Calculations on an O atom (bonded to 1 In, 1 Ga and 2 Zn; 3.21 Å from the defect) at an O vacancy (charge 0; the missing O was bonded to 2 Ga and 2 Zn; nearest metals Ga at 1.4 Å, Zn at 1.6 Å, Zn at 2.3 Å, Ga at 2.4 Å and Zn at 3.5 Å) in amorphous InGaZnO4 with LAK on r²SCAN geometries (remark: such values missed their lab check; a learned potential made the glass) yield an electric quadrupole coupling constant C_Q of the O-17 nucleus of -2.49 MHz.